First-principles data

trigonal Mg₄S₃Te (space group P3m1), (112̄0) surface plane, thickness t = 10.4 Å | DFT-PBEsol | specific surface energy 0.43 J/m²
C49-TiSi₂, (001) surface plane, thickness t = 10.7 Å | DFT-PBEsol | specific surface energy 1.80 J/m²
monoclinic CoNiSi₂ (space group P2₁), (001) surface plane, thickness t = 8.9 Å | DFT-PBE | specific surface energy 1.24 J/m²
rhombohedral CsRbF₂ (space group R3̄m), (112̄0) surface plane, thickness t = 8.4 Å | DFT-PBE | specific surface energy 0.25 J/m²